CoPtNi2Al4 (space group I4mm) by MS-B86bl -> DOS near E_F (about ±0.2 eV) 0.597 states/eV per atom
NaGaBi (space group C2/m, monoclinic), [100]–[010] shear strain: +1.2% by PBEsol -> DOS near E_F (about ±0.2 eV) 0.125 states/eV per atom, elastic strain energy 0.098 meV per atom, τ_shear 0.089 GPa
Co2Ag3Al2 (space group C2/m) by PBEsol -> DOS near E_F (about ±0.2 eV) 0.643 states/eV per atom
Sc3InO (space group Pm-3m), +1.5% uniaxial strain along [111], other dimensions held by r2SCAN -> DOS near E_F (about ±0.2 eV) 0.683 states/eV per atom, elastic strain energy 2.249 meV per atom, applied uniaxial stress (σ > 0 for tension) 2.832 GPa
Sr2MnNbO6 (space group Fm-3m) by LDA -> DOS near E_F (about ±0.2 eV) 0.300 states/eV per atom, spin polarization P close to the Fermi level 16.03 %, maximum local spin moment 2.901 μB
WNi3 (space group P4/mmm, tetragonal) by PBEsol -> DOS near E_F (about ±0.2 eV) 1.366 states/eV per atom, average electron speed at the Fermi level 2.460 10⁵ m/s
Ba2RhPdSn4 (space group Amm2, orthorhombic), +3% (100) biaxial strain, out-of-plane dimension fixed by vdW-DF-C09 (remark: doubtful: the k-mesh, or the interpolation on it, may be too coarse) -> DOS near E_F (about ±0.2 eV) 0.493 states/eV per atom
Ta3Os (space group Pm-3n, cubic) by r2SCAN -> DOS near E_F (about ±0.2 eV) 0.561 states/eV per atom
Ti2CuAl (space group Pmmm, orthorhombic), biaxial ε_∥ = -1.5%, (001) plane by r2SCAN -> DOS near E_F (about ±0.2 eV) 0.847 states/eV per atom, elastic strain energy 5.434 meV per atom, half-trace of the in-plane stress tensor (compression negative) -3.377 GPa
PtLi7 (space group Fm-3m), +1% biaxial strain in the (001) plane by LDA (VWN) (remark: doubtful: the k-mesh, or the interpolation on it, may be too coarse) -> DOS near E_F (about ±0.2 eV) 0.361 states/eV per atom
NbVF6 (space group Fm-3m) by PBEsol+SOC (remark: not the ground state) -> DOS near E_F (about ±0.2 eV) 0.751 states/eV per atom, maximum local spin moment 2.404 μB, highest atom-resolved orbital moment m_L in absolute value 0.145 μB
CrAu5 (space group Cmmm, orthorhombic), -3.6% axial strain along [010] at fixed cross-section by TM -> DOS near E_F (about ±0.2 eV) 0.410 states/eV per atom, spin polarization P close to the Fermi level 1.01 %, maximum local spin moment 3.650 μB
A15 V3Ga by PBEsol -> DOS near E_F (about ±0.2 eV) 1.829 states/eV per atom
TiZnIn (space group P63/mmc) by LDA (VWN) -> DOS near E_F (about ±0.2 eV) 0.567 states/eV per atom
NiAgPd2Au2 (space group P3m1, trigonal) by WC -> DOS near E_F (about ±0.2 eV) 1.001 states/eV per atom, maximum local spin moment 0.358 μB
LaYSbBi (space group R3m, rhombohedral), -1% strain applied along the [11-20] axis by PBEsol -> DOS near E_F (about ±0.2 eV) 0.165 states/eV per atom, average electron speed at the Fermi level 6.088 10⁵ m/s, elastic strain energy 0.580 meV per atom, applied uniaxial stress (σ > 0 for tension) -0.598 GPa
γ-MoC (space group P-6m2), +1.5% biaxial strain in the (0001) plane, other dimensions held by r2SCAN -> DOS near E_F (about ±0.2 eV) 0.206 states/eV per atom, average electron speed at the Fermi level 5.671 10⁵ m/s, elastic strain energy 11.99 meV per atom, half-trace of the in-plane stress tensor (compression negative) 11.93 GPa
NiCuAl2 (space group Imm2, orthorhombic), biaxial ε_∥ = +3%, (001) plane by PBEsol -> DOS near E_F (about ±0.2 eV) 0.391 states/eV per atom, average electron speed at the Fermi level 6.521 10⁵ m/s, elastic strain energy 16.96 meV per atom, half-trace of the in-plane stress tensor (compression negative) 6.880 GPa
Pt3Ni4Si (space group P4/mmm, tetragonal), pressurized to 9 GPa by PBEsol (remark: doubtful: the average over energy may be far from the value at the Fermi level itself, and can even change the other way) -> DOS near E_F (about ±0.2 eV) 0.968 states/eV per atom
RhPdP (space group P4/nmm, tetragonal) by SCAN+rVV10 -> DOS near E_F (about ±0.2 eV) 0.158 states/eV per atom
InSe (space group Pm-3m, cubic), in the unit cell of InTe by MS0 -> DOS near E_F (about ±0.2 eV) 0.547 states/eV per atom, average electron speed at the Fermi level 6.188 10⁵ m/s
Cr2AsTe6 (space group P-31m, trigonal), in the unit cell of Cr2SbTe6 by PBEsol -> DOS near E_F (about ±0.2 eV) 0.571 states/eV per atom, spin polarization P close to the Fermi level -8.05 %, maximum local spin moment 2.623 μB, MAE per atom (> 0 for easy axis) -0.121 meV per atom, K_u -0.731 MJ/m³, element-resolved orbital moment for the most magnetic element 0.011 μB
PdPt4 (space group C2/m, monoclinic), pressurized to 12 GPa by LDA (VWN) -> DOS near E_F (about ±0.2 eV) 1.778 states/eV per atom
NbAg3Zn2 (space group P4/mmm, tetragonal) by PBEsol -> DOS near E_F (about ±0.2 eV) 0.409 states/eV per atom